When antimony at the coincidence-lattice interface between the (001) faces of Mo and TiN (one impurity atom per 0.79 nm², near-coincidence match of 8:9 surface cells, in-plane rotation 45°, misfit accommodated by straining TiN -0.7% and -0.7%) is calculated with RPBE (remark: not checked against measurements; an idealized interface, with no sites tried inside the TiN), the minimum segregation energy over all sites, relative to a substitutional site in bulk Mo (negative if bound) is -1.41 eV.

We ran HSE06 ΔSCF on r²SCAN+rVV10 geometries on a surface F atom (bonded to 2 Hf; 0.3 Å below the adsorbate-free surface's top heavy atom; one of 2 alike) beside intact adsorbed TaCl5 on monoclinic HfO2 (-111) surface after fluorination (18.3 × 10¹⁴ F atoms/cm²) (areal coverage of 0.76 per square nanometer) (remark: its lab check passed, but had no case like this; the surface is metastable, as it has a lower form; partly dissociated, with a bond stretched by over 18%; a bond of the surface opens) and found that its F 1s BE (vs. E_vac of the adsorbate-free surface, one-point calibration to experiment) is 692.17 eV.

We ran LDA on anatase TiO2 co-doped with 1 Mg and 2 Sb on Ti sites per 16 formula units (most stable of the configurations tested, unstressed, C2 space group) (remark: not checked against measurements) and found that its calculated energy band gap is 2.35 eV.

We ran PBEsol on HSE06 geometries on a complex of substitutional Cl on the C site and substitutional vanadium on the Si site in 4H-carborundum (4H polytype, charge -1, spin 3/2, on the hexagonal site of C and the hexagonal site of Si, about Cs symmetry, nucleus: V with 3 C at 1.99 to 2.00 Å and 1 Cl at 2.34 Å, part of the defect and with the most spin) (remark: not checked against measurements) and found that its quadrupole coupling constant e²qQ/h for ⁵¹V is -0.53 MHz.

When a single Zn adatom on Ge(100)-(2×1):H (1 H per Ge dimer atom) is calculated with rev-vdW-DF2 (remark: the same calculation in r2SCAN+rVV10 missed its lab check on metal adatoms), the adsorption energy relative to the free atom (negative = bound) is -0.187 eV.

We ran r²SCAN+rVV10 on rescaled r²SCAN geometries on Ar at a vacancy trap site in cubic platinum (#225) (exposed to Ar at a partial pressure of 1 bar, vacancy population equilibrated, in the absence of compound formation) (remark: not checked against measurements; run without spin, though r2SCAN would give the crystal moments) and found that its log10 of the equilibrium concentration of dissolved Ar in atoms per host atom at 100 °C is -83.9, its log10 of the equilibrium concentration of dissolved Ar in atoms per host atom at 400 °C is -49.6 and its log10 of the equilibrium concentration of dissolved Ar in atoms per host atom at 800 °C is -33.6.

We ran HSE06 + one-dimensional multiphonon theory on the Na–vacancy complex (NaZn–VO) in wurtzite zinc monoxide (total magnetic moment 0 μB for q = +1 and 1 μB for q = 0) (remark: one charge is never the lowest (negative U); such values missed their lab check badly, and real capture can be far faster) and found that its hole capture cross section by direct multiphonon emission at 300 K for the defect in charge state 0 is 1.3e-19 cm², its hole capture cross section by direct multiphonon emission at 150 K for the defect in charge state 0 is 5.5e-21 cm², its hole capture cross section by direct multiphonon emission at 450 K for the defect in charge state 0 is 9e-19 cm², its C_p (300 K, direct multiphonon capture, defect charge q = 0 before capture) is 1.2e-12 cm³/s and its apparent activation energy E_σ for hole capture at charge 0, from the cross-section near 300 K is 0.13 eV.

When the Zn_6 cluster on α-cristobalite SiO2(101) (2.4 OSiMe3/nm², 2.4 OH/nm²) (adsorbed without reacting with the surface) is calculated with r²SCAN+rVV10 (remark: this method missed its lab check; may include a change of the surface itself; an atom lies within the surface; the flat form isn't level), the energy change on going from the flat-lying to the heaped or upright form is -0.58 eV.

When the recoil ejection of N from the surface of initially clean Mo(110) with 3.6 N atoms added per nm² (primary knock-on atom N in the topmost position, 3 N–Mo bonds to the slab, directed along the normal toward vacuum, 0.84 nm² cell, 0 K) is calculated with RPBE on r²SCAN geometries (remark: the same calculation in r2SCAN missed its lab check on differences between elements' cohesive energies), the vertical dissociation energy for removing a neutral nitrogen atom at fixed geometry is 6.67 eV.

When an O atom (bonded to 3 In and 1 Ga; 2.69 Å from the defect) at an O vacancy holding one H (charge -1; as H on metal; the missing O was bonded to 2 In and 2 Ga; nearest metals Ga at 1.8 Å, In at 2.3 Å, In at 2.6 Å, Ga at 3.4 Å and Ga at 3.5 Å) in amorphous In-Ga-O with In:Ga = 3:1 is calculated with r2SCAN (remark: not checked against measurements; a learned potential made the glass; the structure isn't a minimum in HSE06; it may ionize in a larger cell; metals trap two of the electrons, and in HSE06 such forms are almost never as stable as charge +1; includes a lasting rearrangement of the glass; without the cell's charged background, about 0.2 eV higher per unit of positive charge; with the core hole its sign may differ), the initial-state O 1s core-level binding energy shift relative to the O average in the defect-free film is 0.00 eV and the O 1s BE shift (initial state only, same atom, defective minus pristine) is 0.03 eV.

When an O atom (bonded to As and Ga of the surface) of adsorbed atomic O on clean In0.5Ga0.5As(110) slab (areal coverage of 0.69 per square nanometer) is calculated with PBEsol ΔSCF on r²SCAN+rVV10 geometries (remark: its lab check passed, but had no case like this; the alloy is an ordered stand-in; a bond of the surface opens), the O 1s BE (vs. E_vac of the adsorbate-free surface, one-point calibration to experiment) is 534.87 eV.

When dissolved Cu in TiSi (Pnma) (rich limits set by the pure elements or spontaneous vacancies, ignoring other compounds) is calculated with PBEsol on r²SCAN geometries (remark: the same calculation in r2SCAN missed its lab check), the equilibrium activation energy for diffusion by the Ti vacancy mechanism, relative to its most stable site (Ti-rich limit) is 9.61 eV and the equilibrium E_a for Ti-vacancy-assisted diffusion from the ground-state site, Si-rich is 4.64 eV.